DFT results

Q: What does DFT-r2SCAN give for CuPtPS2 in Cmc21?
A: The bulk modulus B0 is 129 GPa.

Task: estimate the DFT-r2SCAN result for monoclinic Ba4PtAg2 intermetallic in No. 12.
Answer: bulk modulus B0 20 GPa

Task: estimate the DFT-r2SCAN result for hexagonal Zr3Rh2AuZn3 intermetallic in No. 189.
Answer: bulk modulus B0 147 GPa

Q: What does DFT-r2SCAN give for cubic nickel phosphide NiP3 in No. 204?
A: The bulk modulus B0 is 127 GPa.

Q: What does DFT-r2SCAN give for tetragonal ZrTa3Nb4 intermetallic in No. 123?
A: The bulk modulus B0 is 168 GPa.

Q: What does r2SCAN+rVV10 give for triclinic C6H14Cl3N2NaO8 in No. 2?
A: The bulk modulus B0 is 20 GPa.

Task: estimate the r2SCAN+rVV10 result for orthorhombic CuLaCaTe2Se in No. 63.
Answer: bulk modulus B0 48 GPa

Task: estimate the DFT-r2SCAN result for monoclinic lanthanum gold silicide LaAu3Si2 in No. 12.
Answer: bulk modulus B0 97 GPa

Task: estimate the r2SCAN+rVV10 result for triclinic ScPSe3S in No. 2.
Answer: bulk modulus B0 21 GPa

Q: What does DFT-r2SCAN give for tetragonal LaY4Au5 intermetallic in No. 123?
A: The bulk modulus B0 is 90 GPa.

Q: What does DFT-r2SCAN give for tetragonal rubidium mercury fluoride Rb4Hg3F10 in No. 139?
A: The bulk modulus B0 is 48 GPa.

Q: What does DFT-r2SCAN give for Sc3Mn2PdGe3 in Amm2?
A: The bulk modulus B0 is 103 GPa.

Q: What does DFT-r2SCAN give for orthorhombic ZrRh6Zn5 intermetallic in No. 65?
A: The bulk modulus B0 is 193 GPa.

Q: What does DFT-r2SCAN give for monoclinic zirconium nickel sulfide Zr4Ni2S in No. 12?
A: The bulk modulus B0 is 132 GPa.

Task: estimate the DFT-r2SCAN result for tetragonal SrMg2AuSn intermetallic in No. 107.
Answer: bulk modulus B0 50 GPa

Task: estimate the DFT-r2SCAN result for cubic palladium telluride Pd7Te in No. 225.
Answer: bulk modulus B0 168 GPa